Simulation summary

When a neutral He interstitial defect in K2FeO6I [Fm-3m] (40 atoms/cell) is calculated with AM05+U (remark: not the ground state), the total magnetization of the cell is 20 Bohr magnetons and the max. atomic spin moment m_s is 4.221 Bohr magnetons.
We ran DFT (r2SCAN) on a Sb substitutional on Sn in SrLaFeSnO6 [Pc] (1 out of 4) (remark: not the ground state) and found that its total magnetization of the cell is 19 Bohr magnetons and its max. atomic spin moment m_s is 3.992 Bohr magnetons.
We ran optPBE-vdW on a Li substitutional on Cu in a sheet of CuGeO3 (copper germanate) (1 out of 6) and found that its total magnetization of the cell is 4 Bohr magnetons and its max. atomic spin moment m_s is 0.587 Bohr magnetons.
We ran mTASK on the neutral Cu vacancy in KCuTe [P-6m2] (24 atoms/cell) (remark: doubtful) and found that its total magnetization of the cell is 0.180 Bohr magnetons and its max. atomic spin moment m_s is 0.021 Bohr magnetons.
We ran PBEsol+SOC on the neutral O vacancy in Sr2OsO6 [P-3] (27 atoms/cell) (remark: doubtful: the moment doesn't fit the electron count, so bands are partly filled on this k-mesh) and found that its total magnetization of the cell is 0.913 Bohr magnetons, its max. atomic spin moment m_s is 0.297 Bohr magnetons and its maximum on-site orbital magnetic moment (absolute value) is 0.043 Bohr magnetons.
We ran DFT (r2SCAN) on a Pb substitutional on Al (site 2 of 2) in defect chalcopyrite zinc aluminum telluride (1 out of 10) and found that its total magnetization of the cell is 0.995 Bohr magnetons and its max. atomic spin moment m_s is 0.118 Bohr magnetons.
We ran DFT (r2SCAN) on the neutral Ga vacancy (site 2 of 3) in InGa3Al3N7 [R3m] (42 atoms/cell) and found that its total magnetization of the cell is 3 Bohr magnetons and its max. atomic spin moment m_s is 0.618 Bohr magnetons.
When the neutral Si vacancy (site 8 of 11) in SnSi11 [Pm] (24 atoms/cell) is calculated with AK13 (remark: doubtful), the total magnetization of the cell is 0.439 Bohr magnetons and the max. atomic spin moment m_s is 0.238 Bohr magnetons.
We ran rVV10 on the neutral S vacancy (site 4 of 4) in ZrNb2MoS8 [Imm2] (24 atoms/cell) (remark: doubtful) and found that its total magnetization of the cell is 0.549 Bohr magnetons.
We ran DFT (PBEsol) on a neutral Al vacancy in Zn2CrAl3O8 [R-3m] (28-atom cell) and found that its total magnetization of the cell is 3 Bohr magnetons and its max. atomic spin moment m_s is 1.353 Bohr magnetons.
When F substituting for O (site 4 of 4) in Cu3Nb2O8 [P-1] (1 in 16) is calculated with TM (remark: not the ground state; doubtful: the moment doesn't fit the electron count, so bands are partly filled on this k-mesh), the total magnetization of the cell is 4.471 Bohr magnetons and the max. atomic spin moment m_s is 0.617 Bohr magnetons.
We ran DFT (r2SCAN) on Se substituting for Ga in wurtzite GaP [P63mc] (6.25% Se) and found that its total magnetization of the cell is 1 Bohr magnetons and its max. atomic spin moment m_s is 0.301 Bohr magnetons.
When Ag on a lattice site (site 2 of 3) in open-framework silicon (Si24) (1 out of 36) is calculated with hybrid DFT (HSE06) (remark: doubtful), the total magnetization of the cell is 0.500 Bohr magnetons and the max. atomic spin moment m_s is 0.058 Bohr magnetons.
We ran DFT (r2SCAN) on a Nb substitutional on vanadium in CaV2O5 [Pmmn] (doped with 25% niobium) (remark: not the ground state; doubtful: the moment doesn't fit the electron count, so bands are partly filled on this k-mesh) and found that its total magnetization of the cell is 3.25 Bohr magnetons and its max. atomic spin moment m_s is 1.020 Bohr magnetons.
When V substituting for Ti in K2TiO3 [Cmcm] (1 in 6) is calculated with DFT (PBEsol), the total magnetization of the cell is 1 Bohr magnetons and the max. atomic spin moment m_s is 0.683 Bohr magnetons.
We ran MS1 on Bi substituting for Mg in Mg2CuAlSe4 [I-42m] (1 in 8) and found that its total magnetization of the cell is 1 Bohr magnetons and its max. atomic spin moment m_s is 0.281 Bohr magnetons.
We ran DFT (r2SCAN) on a Lu substitutional on Pt in half-Heusler TiPtGe (doped with 25% lutetium) (remark: doubtful: the cell's symmetry or starting geometry may have kept it from a lower structure) and found that its total magnetization of the cell is 1 Bohr magnetons and its max. atomic spin moment m_s is 0.194 Bohr magnetons.
We ran MS1 on Ca substituting for Zr in ZrGeO4 [I41/a] (1 in 4) and found that its total magnetization of the cell is 2 Bohr magnetons and its max. atomic spin moment m_s is 0.233 Bohr magnetons.
We ran OFR2 on a Cu substitutional on Zn (next to 4 S) in CdZnSSe [P-4m2] (1 out of 8) and found that its total magnetization of the cell is 0.989 Bohr magnetons and its max. atomic spin moment m_s is 0.347 Bohr magnetons.
When a Pb substitutional on Na in CsNa2H3 [Immm] (1 out of 18) is calculated with DFT (PBEsol), the total magnetization of the cell is 1 Bohr magnetons and the max. atomic spin moment m_s is 0.067 Bohr magnetons.
We ran TASK on a neutral Cu interstitial defect in SrSiV2O8 [P-3] (36 atoms/cell) and found that its total magnetization of the cell is 0.997 Bohr magnetons and its max. atomic spin moment m_s is 0.353 Bohr magnetons.
We ran DFT (LDA) on a Cr substitutional on Cu in delafossite copper gallium oxide [R-3m] (doped with 25% chromium) and found that its total magnetization of the cell is 4.968 Bohr magnetons and its max. atomic spin moment m_s is 3.552 Bohr magnetons.
We ran DFT (LDA) on a neutral V-on-Te antisite (site 1 of 4) in Mo3VTe8 [P-6m2] (36-atom cell) (remark: doubtful: the moment doesn't fit the electron count, so bands are partly filled on this k-mesh) and found that its total magnetization of the cell is 3.403 Bohr magnetons and its max. atomic spin moment m_s is 1.189 Bohr magnetons.
When a Mn substitutional on Cd (site 1 of 2) in MgCd3Te4 [Pmm2] (1 out of 12) is calculated with DFT (PBEsol), the total magnetization of the cell is 5 Bohr magnetons and the max. atomic spin moment m_s is 4.270 Bohr magnetons.
We ran hybrid DFT (HSE06) on an Ag substitutional on Cu in MgMnCu2S4 [I-42m] (1 out of 8) and found that its total magnetization of the cell is 12 Bohr magnetons and its max. atomic spin moment m_s is 3.712 Bohr magnetons.
When an In substitutional on Pb in SrCaPb [Pnma] (1 out of 8) is calculated with r2SCAN+rVV10, the total magnetization of the cell is 0.926 Bohr magnetons and the max. atomic spin moment m_s is 0.229 Bohr magnetons.
We ran DFT (PBEsol) on the neutral B vacancy (site 1 of 2) in huntite-type YbAl3B4O12 (40 atoms/cell) (remark: 4f levels left out; 4f moments left out) and found that its total magnetization of the cell is 3 Bohr magnetons and its max. atomic spin moment m_s is 0.736 Bohr magnetons.
When a Ge substitutional on vanadium in TaVO5 [P4/nmm] (1 out of 4) is calculated with DFT (PBEsol), the total magnetization of the cell is 0.929 Bohr magnetons and the max. atomic spin moment m_s is 0.071 Bohr magnetons.
We ran MS0 on neutral Zr on the Pd site in Zr2PdS4 [I41/amd] (28 atoms/cell) (remark: doubtful: the moment doesn't fit the electron count, so bands are partly filled on this k-mesh) and found that its total magnetization of the cell is 0.846 Bohr magnetons and its max. atomic spin moment m_s is 0.120 Bohr magnetons.
We ran DFT (PBEsol) on an Au substitutional on Cd (site 1 of 2) in Cd3ZnO4 [Pmn21] (1 out of 12) (remark: doubtful: the moment doesn't fit the electron count, so bands are partly filled on this k-mesh) and found that its total magnetization of the cell is 0.781 Bohr magnetons and its max. atomic spin moment m_s is 0.169 Bohr magnetons.
We ran r2SCAN+D3(BJ)-ATM on a neutral Li interstitial defect in MgVO2 [C2/m] (32 atoms/cell) (remark: doubtful) and found that its total magnetization of the cell is 0.366 Bohr magnetons and its max. atomic spin moment m_s is 2.208 Bohr magnetons.
We ran PBEsol+SOC on a Si substitutional on O in cubic STO (1 out of 24) and found that its total magnetization of the cell is 2.025 Bohr magnetons, its max. atomic spin moment m_s is 0.448 Bohr magnetons and its maximum on-site orbital magnetic moment (absolute value) is 0.002 Bohr magnetons.